Computed values

lone N<sub>2</sub> molecule on free-standing monolayer h-BN with a 13-atom three-ring hole centred on one B, each of its 9 rim atoms carrying one H, at the equilibrium physisorption geometry by r2SCAN+rVV10 => out-of-plane distance of the mass center from the middle plane of the sheet 1.05 angstrom, in-plane separation between the molecular center of mass (COM) and the center of the defect 0.08 angstrom, tilt angle of the molecule with respect to the normal of the sheet 44 degrees, net charge of the molecule from Bader analysis 0.00 e, shortest interatomic distance between the molecule's nitrogen and the sheet's hydrogen 2.70 angstrom, N-N bond length in the molecule 1.099 angstrom
La/Ta co-substituted Pca2₁ HfO<sub>2</sub> (La on 6.25% of cation sites, Ta on 6.25% of cation sites), epitaxially strained to the (001) plane of the polar phase at 0% biaxial strain, in its own lowest-energy orientation, single Hf<sub>28</sub>La<sub>2</sub>Ta<sub>2</sub>O<sub>64</sub> SQS by HSE06 on r2SCAN+rVV10 geometries (remark: not checked against measurements) => highest occupied level relative to that of the polar Pca2_1 film, aligned at the anions 0.00 eV, CBM position referenced to the CBM of the polar Pca21 film, using anion alignment 0.00 eV
α-cristobalite SiO<sub>2</sub>(101) slab with single (Q3) silanols at a coverage of 4.9 nm⁻², Co atom (in CoHS; bonded to S, and to 2 O of the surface) of the adsorbed product of the step O-Co(C5H5)* + H2S → O-Co(SH)* + CpH (earlier: CoCp2 binds at O-H and loses Cp as CpH), 0.61 nm⁻² coverage by r2SCAN ΔSCF on r2SCAN+rVV10 geometries (remark: not checked against measurements; the product may have lower forms; less sure, as electrons probably drifted into a level that the hole pulls down; about the mean of a spin-split line; functionals disagree widely; less sure for a transition metal in a compound) => ΔE<sub>B</sub>(Co 2p3/2) w.r.t. Co bonded to 7 C in gas-phase CpCo(CO)2 0.63 eV, final-state (screening) part of the Co 2p3/2 shift (relative to Co bonded to 7 C in gaseous CoCp(CO)2) 0.24 eV
an O vacancy near the interface of amorphous Hf0.5Zr0.5O2 on amorphous SiO2, 0.3 Å into the amorphous Hf0.5Zr0.5O2 from interface 1, total charge 0, reaction: the O vacancy + H2 → 2 H on its cations by hybrid DFT (HSE06) (remark: one path at one site in one model; the H2 is bound to the site; the reactants have a lower arrangement; not checked against measurements) => relative energy of the initial state (zero: separated neutral site and H<sub>2</sub> gas molecule) 0.54 eV
Al<sub>7</sub>BN<sub>8</sub> [Cm, No. 8], Ni on the B site (Ni<sub>B</sub>), atomically ordered alloy by DD-RSH-CAM (remark: this method missed its lab check on levels) => zero-phonon line (ZPL) for electron capture at q = 0 4.19 eV, Franck–Condon shift for electron capture at charge 0 0.88 eV, average phonon energy for electron capture in charge state 0 88 meV, S (Huang–Rhys, lower bound) for e⁻ capture at q = 0 10.0, classical barrier for nonradiative electron capture in the 0 charge state 3.13 eV, PL band maximum ħω_max for radiative capture of a CBM electron in charge state 0 3.31 eV
Pca2₁ ZrO<sub>2</sub> with 3.12% Sc on cation sites and 1.56% H on anion sites, 0 GPa, one Zr<sub>31</sub>ScO<sub>63</sub>H quasirandom supercell, spatially uniform +P to −P switching, cross-plane oxygen motion through Pbcm by DFT (LDA) (remark: not checked against measurements) => energy barrier to polarisation reversal, ΔE<sub>b</sub> 127.7 meV per formula unit, relative energy of the reversed state (initial state = 0, dopants not redistributed) 0.0 meV per formula unit, c-axis spontaneous polarization, half the polarization change on switching 65.6 μC cm⁻²
pristine (2×2) adatom–rest-atom Si(111) slab after HF adsorption at 7.8 per nm², removal of one surface atom as SiF3(g), surface unit cell of 1.53 nm² by rev-vdW-DF2//r2SCAN+rVV10 (remark: not checked against measurements; a rebuilt layer, which a real surface needn't reach; an upper bound) => lowest-energy removal cost among the sites examined, any ligands taken off the surface 2.82 eV
near-interface Ga dangling bond backed by three As, Al<sub>2</sub>O<sub>3</sub> on In<sub>0.5</sub>Ga<sub>0.5</sub>As(110), 1.2 Å into the In0.5Ga0.5As from interface 1, the upper (110) face of In0.5Ga0.5As against Al2O3, total charge -1, reaction: Ga-H + H in a bond of the channel → bare Ga + H2 by hybrid DFT (HSE06) (remark: one path at one site in one model; the bonds that change differ from those named; not checked against measurements) => energy of the initial state relative to the neutral dangling bond alone, H2 in the gas and an electron at the conduction edge of In0.5Ga0.5As 0.66 eV, energy of the transition state relative to the neutral dangling bond alone, H2 in the gas and an electron at the conduction edge of In0.5Ga0.5As 1.57 eV
polar orthorhombic (Pca21) Hf0.5Zr0.5O2 with Lu on 6.25% of the cation sites and compensating vacancies on 1.56% of the O sites, clamped to the polar phase's (111) plane at +2% biaxial strain, in its own lowest orientation, one quasi-random Hf15Zr15Lu2O63 cell by HSE06 on r2SCAN+rVV10 geometries (remark: not checked against measurements) => highest occupied level relative to that of the polar Pca2_1 film, aligned at the anions 0.00 eV, CBM position referenced to the CBM of the polar Pca21 film, using anion alignment 0.00 eV
fluorinated wurtzite ZnO(10-10), with 11.9 F per nm², ligand transfer F* + B(CH3)3 → CH3* + BF(CH3)2, which hands CH3 to a top Zn atom (originally bonded to 4 F and 1 O), 1.34 nm² cell by RPBE//r2SCAN+rVV10 (remark: not checked against measurements; the surface is metastable, as it has a lower form) => energy of the most stable bound state found, relative to the separated reactants 0.40 eV, ΔE<sub>reaction</sub>, most strongly bound state found to noninteracting products -0.47 eV
Ar-doped Σ9 (114)[1-10] symmetric tilt grain boundary in bcc Mo, A = 0.84 nm² per solute by RPBE (remark: the same calculation in r2SCAN missed its lab check) => min E<sub>seg</sub> vs. substitutional solute in bulk Mo (E<sub>seg</sub> < 0: segregation favored) -2.44 eV
single Pt adatom on the Rh(111) surface by RPBE (remark: the same calculation in r2SCAN+rVV10 missed its lab check on metal adatoms) => energy of adsorption from the free atom (negative for stable adsorption) -4.050 eV
HfN [Fm-3m, No. 225], La diffusion by exchange with a vacancy, substitutional on the Hf site, paired with V_Hf by PBEsol on r2SCAN geometries (remark: not checked against measurements) => vacancy–solute binding energy, positive for attraction 0.03 eV
an extra Co atom in amorphous Zr2Al2O7, charge +3, mean over cells' lowest sites by DFT (r2SCAN) (remark: this method missed its lab check; a learned potential made the glass) => d<sub>NN</sub> of Co 1.85 angstrom
fluorinated rutile SnO2(110), with 9.3 F per nm², reaction Sn(OCH3)2* + 2 F* → Sn vacancy + SnF2(OCH3)2(g) at a top Sn atom (originally bonded to 5 O and 1 F), 1.29 nm² cell by HSE06-D3(BJ)//r2SCAN+rVV10 (remark: not checked against measurements; a state may be metastable; sensitive to the slab's thickness) => E<sub>des</sub>(etch product) 4.32 eV
amorphous In-Zn oxide (In:Zn = 1:3), O atom (bonded to 4 Zn; 2.85 Å from the defect) at interstitial H (charge +1; as a hydroxyl; nearest metals Zn at 2.3 Å, In at 2.5 Å, In at 2.5 Å, In at 2.7 Å and In at 2.8 Å) by DFT (r2SCAN) (remark: not checked against measurements; a learned potential made the glass; without the cell's charged background, about 0.2 eV higher per unit of positive charge; with the core hole its sign may differ) => O 1s BE shift (initial state only) vs. mean O BE of the defect-free film 0.12 eV, O 1s binding energy shift without final-state effects, relative to the same atom in the absence of the defect 0.04 eV
monoclinic (P21/c) ZrO2 with Tm on 12.5% of the cation sites and compensating vacancies on 3.12% of the O sites, stress-free, one quasi-random Zr28Tm4O62 cell by r2SCAN+rVV10 (remark: not checked against measurements) => total energy relative to the ferroelectric orthorhombic phase (Pca21) -15.3 meV per formula unit
amorphous ternary oxide containing indium and gallium in a mole ratio of 2 to 1, O atom (bonded to 3 In at 2.05 to 2.15 Å), pristine, quenched model 7 by HSE06 on r2SCAN geometries (remark: such values missed their lab check; a learned potential made the glass) => C_Q(¹⁷O) 3.85 MHz
Al(CH<sub>3</sub>)<sub>2</sub>Cl/Al<sub>3</sub>Sc(111) (Al/Sc termination, acac precoverage 2.5 × 10¹⁴ cm⁻²), 2.03 nm² cell, acac: acetylacetonate by optB88-vdW//rev-vdW-DF2 (remark: the same calculation in rev-vdW-DF2 missed its lab check on clean surfaces; an adsorbed state may be short-lived; the clean surface's cell may differ in width; it binds differently on the clean surface) => change in adsorption energy relative to the clean surface (positive = weaker binding) 0.00 eV
one Ru atom on a free-standing octahedral (1T) SnS<sub>2</sub> monolayer missing one S atom from its upper face by HSE06+rVV10 on r2SCAN+rVV10 geometries (remark: the same calculation in r2SCAN+rVV10 missed its lab check; a lower state that displaces an atom of the sheet isn't counted) => adsorption energy at the most stable site, relative to the isolated atom (positive = bound) 5.97 eV, energy relative to an adatom on the pristine sheet at its deepest site -1.83 eV
[Ru(C<sub>2</sub>H<sub>8</sub>N<sub>2</sub>)<sub>3</sub>]³⁺(aq), octahedral, doublet, ligand bound by 6 amine N; ligand, in any protonation state: ethylenediamine by ωB97M-V/SMD//B3LYP-D4 with no outer waters => ε<sub>HOMO</sub> -9.975 eV, energy of the lowest unoccupied molecular orbital (which may be diffuse) -1.353 eV, Gibbs energy of solvation in a continuum solvent -1655.4 kJ mol⁻¹, total dipole moment (COM origin) 0.05 D
the aqueous cleavage of the Sn-O bond of Sn(OH)3-OSn(OH)3 (a cluster model of SnO2) by water, 6 further explicit waters, in pure water, hydrolysis by ωB97M-V/C-PCM//B3LYP-D4 (remark: this method missed its lab check; a structure keeps a stray imaginary mode; the metal has fewer neighbors than in many solids, so may react far more easily than its film; the metal may hold too few waters; ωB97M-V's barriers on metals are below measured ones; forms with a further bridge, which can be much lower, were left out) => maximum Gibbs energy rise from the reactants or any minimum to a later transition state at 25 °C 55.5 kJ mol⁻¹, log10 of the pseudo-first-order Eyring rate constant per bond in s⁻¹ at 25 °C in pure water 3.1
cubic Y<sub>2</sub>O<sub>3</sub>, vacancy–Al defect pair (V<sub>O</sub>–Al<sub>Y</sub>), charge -1, spin 1/2, on the Y site with 6 O at a mean 2.28 Å, about C1 symmetry, nucleus: O with 4 Y at 2.25 to 2.34 Å, 4.35 Å from the atom with the most spin by DD-PBE0 on HSE06 geometries => isotropic ¹⁷O hyperfine constant A<sub>iso</sub> -7.14 MHz, ¹⁷O dipolar hyperfine coupling T (A∥ = a<sub>iso</sub> + 2T) -1.38 MHz, oxygen-17 quadrupole coupling constant (QCC) -0.84 MHz, integrated spin magnetization in the atom's Voronoi volume 0.027 electrons
As2Se3 [C2/m], interstitial Ta, in the growth that favours it most, with chemical potentials relative to the elements of -2.43 eV for Ta by r2SCAN+rVV10 with HSE06 band edges (remark: a lower state may be missing; the guest may have taken a host atom's site; not checked against measurements) => defect formation energy at mid-gap 2.14 eV